Simulation summary

MgYIr2Ga2 [P-3m1] by PBEsol => density of states within about 0.2 eV of the Fermi level 0.298 states/eV per atom
LaNiO<sub>2</sub> [P4/mmm, no. 123], -3% biaxial strain in the (100) plane by WC => net magnetic moment 0.00 μB/atom
Sc3AgAl2 [P4/mmm] by r²SCAN => lowest optical phonon at the zone centre (negative if imaginary) 93.25 cm⁻¹
α-germanium(II) telluride [R3m, no. 160], +2.25% shear strain between [0001] and [1-100] by HSE06 => lowest optical phonon at the zone centre (negative if imaginary) 103.5 cm⁻¹
wurtzite magnesium telluride, +1.5% biaxial strain in the (0001) plane by r²SCAN (remark: without LO-TO splitting) => highest zone-center phonon frequency 260 cm-1
AgGaZn<sub>5</sub> [P4/mmm, no. 123] by PBEsol => volume 15.9 Å³/atom
SnGe6C [P3m1] by LDA => volume 20.8 Å³/atom
SiSSe [Ima2, no. 46], +2% biaxial strain in the (010) plane by HSE06+D3 (remark: without LO-TO splitting) => highest zone-center phonon frequency 591 cm-1